## monoclinic zirconium(IV) oxide in P2_1/c, monoclinic, Os substituting for Zr, net magnetization 1 μB (q = -3), 0 μB (q = -4), metastable geometry for q = -3
HSE06 results
remark: one charge is never the lowest (negative U)
charge-state transition level (3-/4-) referenced to the VBM: 4.15 eV
charge-state transition level (3-/4-) under the CBM: 1.14 eV

## monoclinic hafnium(IV) oxide in P2_1/c, monoclinic, Ti interstitial, total spin moment of 1 μB in the -1 charge state and 0 μB in the -2 charge state
DD-r2SCAN results
charge-state transition level (-/2-) referenced to the VBM: 6.11 eV
charge-state transition level (-/2-) under the CBM: 0.47 eV

## beta-gallium sesquioxide, Li interstitial
DD-RSH-CAM + a hydrogenic model with r2SCAN's band mass results
remark: a lower state may be missing; the host's gap may be too wide; this method missed its lab check
charge-state transition level (+/0) referenced to the VBM: 5.71 eV
charge-state transition level (+/0) under the CBM: 0.03 eV

## sapphire (aluminum(III) oxide), S substituting for O, total spin moment of 1 μB in the +5 charge state and 0 μB in the +4 charge state
HSE06 results
remark: it has rearranged away from the named sites; an unsure charge correction
charge-state transition level (5+/4+) referenced to the VBM: 1.02 eV
charge-state transition level (5+/4+) under the CBM: 7.10 eV

## monoclinic diarsenic triselenide in C2/m, monoclinic, Sn substituting for Se, 4i lattice site, nearest-neighbour shell of 3 As atoms, mean separation 2.64 Å
G0W0@r2SCAN + r2SCAN+rVV10 relaxation energies results
remark: not converged with the cell's size; not checked against measurements
charge-state transition level (0/2-) referenced to the VBM: 0.61 eV

## an extra Cu atom in phosphosilicate glass with one P to eight Si, mean over cells' lowest sites
r2SCAN+rVV10 on r2SCAN geometries results
remark: not checked against measurements; the glass is a bond-switching model
charge-state transition level (2+/+) referenced to the VBM: 0.44 eV
charge-state transition level (+/-) referenced to the VBM: 3.59 eV

## orthorhombic ordered Hf0.5Zr0.5O2 in Cmmm, orthorhombic, Sb substituting for Hf
r2SCAN with HSE06 band edges results
remark: the host's gap may be too narrow; this method missed its lab check
charge-state transition level (+/-) referenced to the VBM: 3.35 eV
charge-state transition level (+/-) under the CBM: 1.94 eV

## cubic red copper oxide in Pn-3m, cubic, Ni substituting for Cu
HSE06 results
remark: spin-orbit coupling matters here, and is left out; less sure for a partly filled d or f shell; a charge may not be stable; this method missed its lab check
charge-state transition level (0/-) referenced to the VBM: 1.95 eV
charge-state transition level (0/-) under the CBM: 0.09 eV

## diamond cubic elemental silicon in Fd-3m, cubic, Cl interstitial
DD-RSH-CAM + a hydrogenic model with r2SCAN's band mass results
remark: a lower state may be missing; this method missed its lab check
charge-state transition level (+/0) referenced to the VBM: 1.06 eV
charge-state transition level (+/0) under the CBM: 0.03 eV

## Si-for-Sn substitution in a freestanding 1T-phase SnSe2 monolayer
dielectric-dependent range-separated hybrid r2SCAN results
remark: one charge is never the lowest in HSE06 (negative U); such values missed their lab check
charge-state transition level (2+/+) referenced to the VBM: 0.88 eV
charge-state transition level (2+/+) under the CBM: 1.48 eV
position of the +2/+1 defect transition level relative to E_vac: -6.16 eV

## cubic carbon in Fd-3m, cubic, substitutional Ru atom
HSE06 results
remark: less sure for a partly filled d or f shell; the host's gap may be too narrow
charge-state transition level (+/0) referenced to the VBM: 0.13 eV
charge-state transition level (+/0) under the CBM: 5.16 eV
charge-state transition level (0/-) referenced to the VBM: 4.92 eV
charge-state transition level (0/-) under the CBM: 0.38 eV

## Cu on Hf's site in free-standing monolayer 1T-HfS2
dielectric-dependent range-separated hybrid r2SCAN results
remark: such values missed their lab check
charge-state transition level (+/0) referenced to the VBM: 0.68 eV
charge-state transition level (+/0) under the CBM: 2.37 eV
position of the +1/0 defect transition level relative to E_vac: -6.81 eV
charge-state transition level (0/-) referenced to the VBM: 1.22 eV
charge-state transition level (0/-) under the CBM: 1.83 eV
position of the 0/-1 defect transition level relative to E_vac: -6.27 eV

## rhombohedral IGZO in R3m, rhombohedral, B substituting for O, site 3a, first coordination shell 3 × Ga, average site–Ga distance 1.91 Å
r2SCAN with HSE06 band edges results
remark: a lower state may be missing; an unsure finite-size correction; the host's gap may be too narrow; the carriers probably lie mostly on the host's atoms
charge-state transition level (5+/3+) referenced to the VBM: 1.21 eV
charge-state transition level (5+/3+) under the CBM: 1.82 eV

## beta-trisilicon tetranitride in P6_3/m, hexagonal, Ta substituting for Si, total spin moment of 0 μB in the -1 charge state and 1 μB in the -2 charge state
r2SCAN results
remark: the spin is unsure; this method missed its lab check
charge-state transition level (-/2-) referenced to the VBM: 4.48 eV
charge-state transition level (-/2-) under the CBM: 0.51 eV

## wurtzite gallium mononitride, Mo interstitial, net magnetization 0 μB (q = +4), 1 μB (q = +3), metastable geometry for q = +3
HISS results
remark: a lower electronic state was found; an unsure charge correction; this method missed its lab check
charge-state transition level (4+/3+) referenced to the VBM: 1.25 eV
charge-state transition level (4+/3+) under the CBM: 2.80 eV

## rutile magnesium difluoride in P4_2/mnm, tetragonal, Cl interstitial
HSE06 results
remark: a lower state may be missing; the guest may have taken a host atom's site; the carriers may be the host's own; a charge may not be stable; the host's gap may be too narrow; this method missed its lab check
charge-state transition level (3+/2+) referenced to the VBM: 0.30 eV
charge-state transition level (3+/2+) under the CBM: 9.16 eV
charge-state transition level (2+/+) referenced to the VBM: 1.17 eV
charge-state transition level (2+/+) under the CBM: 8.30 eV